Calculated properties

Formula; Symmetry; Case; Theory; Remark; Strain enthalpy at 15% tensile strain [meV/atom]; Strain enthalpy at 17.5% tensile strain [meV/atom]; Strain enthalpy at 20% tensile strain [meV/atom]; Strain enthalpy at 22.5% tensile strain [meV/atom]; Strain enthalpy at 25% tensile strain [meV/atom]; Strain enthalpy at 27.5% tensile strain [meV/atom]
CoSi2; No. 225; fluorite structure, [100] tension superimposed on a constant hydrostatic tension of 2 GPa, other stress components relaxed, stress and strain relative to the hydrostatic state; r²SCAN; "run without spin, though a magnetic state lies lower at the highest stress; past the first instability in r2SCAN"; 88.5; 116.5; 147.5; 182.7; 222.3; 265.9